Q: What does r2SCAN+rVV10 give for the indium gallium antimonide In$_{3}$Ga$_{2}$Sb$_{5}$ (I$\bar{4}$m2, No. 119)?
A: The atomic volume is 32.1 Å3/atom.

Q: What does r²SCAN give for the scandium hafnium nitride ScHf$_{3}$N$_{4}$ (Pm$\bar{3}$m, No. 221)?
A: The atomic volume is 11.5 Å3/atom.

Task: estimate the r²SCAN result for Ca2LaGaS5 (No. 36).
Answer: atomic volume 22.6 Å3/atom

Task: estimate the r2SCAN+U result for the nickel titanium molybdenum oxide NiTiMoO$_{6}$ (C2/c, No. 15).
Answer: atomic volume 11.7 Å3/atom

Q: What does r2SCAN+rVV10 give for the cobalt zirconium tantalum nitride Co$_{2}$Zr$_{2}$TaN$_{5}$ (Cm, No. 8)?
A: The atomic volume is 11.0 Å3/atom.

Q: What does r2SCAN+rVV10 give for Mg$_{2}$CrBi intermetallic (Cmmm, No. 65)?
A: The atomic volume is 21.9 Å3/atom.

Task: estimate the r²SCAN result for Ba3MoTc2O9 (P63/mmc).
Answer: atomic volume 13.6 Å3/atom

Task: estimate the r2SCAN+rVV10 result for the molybdenum tin arsenide MoSn$_{3}$As$_{6}$ (C2/m, No. 12).
Answer: atomic volume 22.1 Å3/atom